Simulation summary

compound; case; method; result
[TiCl6]2- in aqueous media; S = 0 state in an octahedral environment; ωB97M-V/SMD//B3LYP-D4 with no outer waters; Wiberg index for the titanium–chlorine bond 0.72
[TiOCl(H2O)4]⁺(aq); distorted octahedral structure, 2S + 1 = 1; ωB97M-V/SMD//B3LYP-D4 with no outer waters; "Wiberg index for the titanium–chlorine bond 0.73; Ti–O(oxo) WBI 2.06; smallest Wiberg bond order among the Ti–OH2 bonds 0.16; maximum titanium–water bond order (Wiberg) 0.38"